DFT (r2SCAN) gives a Si dangling bond (backed by two Si and one Ge) with added H near the interface of HfO2/SiO2 on Si0.5Ge0.5(001) strained to Si (0.6 Å into the Si0.5Ge0.5 from interface 1, the upper (001) face of Si0.5Ge0.5 against SiO2) (remark: one site in one model; a lower structure may be missing; the same calculation in HSE06 missed its lab check) a binding energy (positive if bound) relative to interstitial H 6.7 Å into the Si0.5Ge0.5 (Fermi level at mid-gap of Si0.5Ge0.5) of 2.35 eV and a binding energy (positive if bound) relative to interstitial H 6.7 Å into the Si0.5Ge0.5 (Fermi level at the CBM of Si0.5Ge0.5) of 1.93 eV.